Computed values

[r²SCAN shifted to the HSE06 gap] tetragonal Ba3 Cl2 Er2 O5 in I4/mmm: refractive index at long wavelengths = 1.87, electronic permittivity = 3.50, refractive index at 589 nm = 1.90, birefringence at long wavelengths = 0.008, birefringence at 589 nm = 0.009, Abbe number = 43
[r²SCAN+rVV10 shifted to the HSE06 gap] tetragonal Ca2 Cl7 Rb3 in I4/mmm: refractive index at long wavelengths = 1.60, electronic permittivity = 2.56, refractive index at 589 nm = 1.62, birefringence at long wavelengths = 0.004, birefringence at 589 nm = 0.004, Abbe number = 47